Ca2ZrHfO6 in P4mm / SCAN (remark: doubtful: it includes the strain energy of another functional's geometry) / energy difference ΔE with respect to the P4/mmm phase -48.86 meV atom⁻¹
MoRe2O9 in P4/mmm / MACE-MPA-0 (machine-learned potential) / GH 111.3 GPa / E_VRH 283.1 GPa / elastic tensor component C11 550.5 GPa / elastic tensor component C12 39.38 GPa / elastic tensor component C13 34.54 GPa / elastic tensor component C33 546.6 GPa